DFT results

## clean RuAl(110), surface Ru atom (bonded to 6 Al and 4 Ru, and to N of the adsorbate; 0.2 Å above the adsorbate-free surface's top heavy atom) beside intact adsorbed NF3, coverage 1.00 × 10¹⁴ cm⁻²
r2SCAN ΔSCF on r2SCAN+rVV10 geometries results
remark: its lab check passed, but had no case like this; at best metastable, as a reacted form is lower
binding energy offset of the ruthenium 3d5/2 photoemission peak from the substrate's own peak: 0.35 eV
Ru 3d5/2 CLS in the initial-state approximation, relative to the substrate peak: 0.38 eV
final-state contribution to the Ru 3d5/2 core-level shift relative to the substrate peak: -0.03 eV